crystal	space group	case	functional	result	experiment
Pb$_{5}$S$_{2}$SeTe$_{2}$	I4mm	+2.4% biaxial strain in the (110) plane	DFT-PBEsol	theoretical minimum direct energy gap 0.564 eV	-
SrCaCd$_{4}$Al$_{4}$N$_{8}$	P1	on the lattice of SrCaMg4Al4N8	DFT-HSE06	theoretical minimum direct energy gap 2.217 eV	-
NaBrF$_{2}$	R$\bar{3}$m	at 10 GPa	DFT-HSE06	theoretical minimum direct energy gap 2.576 eV; hole effective mass (harmonic mean over directions) 0.864 m0	-
NaGeBiTe$_{3}$	P3m1	+2% uniaxial strain along [0001], other dimensions held	SCAN	theoretical minimum direct energy gap 1.205 eV	-
wurtz-kesterite Ag$_{2}$ZnSiS$_{4}$	-	at 6 GPa	r2SCANh	theoretical minimum direct energy gap 3.271 eV	Ag2ZnSiS4 (Pc) at ambient pressure: optical gap 3.28 eV
HgAl$_{2}$Po$_{4}$	I$\bar{4}$	-	DFT-HSE06	theoretical minimum direct energy gap 0.867 eV	-
3R-Lu$_{2}$CCl$_{2}$	-	at 3 GPa	r2SCAN+D3(BJ)	theoretical minimum direct energy gap 1.269 eV	-
Mg$_{2}$Be$_{4}$Se$_{3}$Te$_{3}$	P3m1	on the lattice of Cd2Be4Se3Te3	r2SCAN0	theoretical minimum direct energy gap 3.029 eV	-